Simulation summary

Crystal & Symmetry & System & Functional & Result \\
\hline
Pd$_{5}$CdP & P4/mmm & neutral point defect N$_{\mathrm{i}}$, 28 atoms/cell & DFT (r2SCAN) & maximum host-atom displacement 0.567 Å \\
Pb$_{7}$Se$_{2}$Te$_{5}$ & P-1 & point defect Sb$_{\mathrm{Pb}}$ (site 1 of 4), substituted fraction x = 1/14 & PET-OMat-S (machine-learned potential) & energy of substitution 1.0 eV \\
ScRhIn5 & P4/mmm & Y substituting for Sc, 1 in 4 & DFT-PBEsol & energy of substitution -0.5 eV \\
(001)-oriented CaBi$_{2}$O$_{4}$ surface & C2/m & t$_{film}$ = 12.2 Å & r2SCAN+D3(BJ)-ATM & CBM depth below vacuum 3.3 eV \\
Sr$_{2}$Pd$_{5}$AuGa$_{2}$ & P4mm & - & MACE-MPA-0 (machine-learned potential) & Voigt–Reuss–Hill shear modulus 26.49 GPa; Hill-averaged Young's modulus 71.20 GPa; ω$_{max}$(Γ) of the simulation cell 244.4 cm^-1; Poisson's ratio from the Hill-averaged bulk and shear moduli 0.344; longitudinal sound velocity v$_{l}$ (polycrystalline) 3.649 km s⁻¹; polycrystalline transverse sound velocity 1.781 km s⁻¹ \\
Ca$_{4}$Ta$_{4}$SO$_{13}$ & Pmma & long dopant–dopant distance & DFT (r2SCAN) & pairwise interaction energy ΔE$_{int}$ (positive = repulsive) 0.414 eV \\
LaRhAsF & P4/nmm & (101) surface, 10.9 Å film & hybrid DFT (HSE06) & calculated bandgap 0.0 eV \\
La$_{2}$AsSe & I4$_{1}$/amd & - & hybrid DFT (HSE06) & electronic density of states near the Fermi level (within about 0.4 eV) 0.329 states/eV per atom \\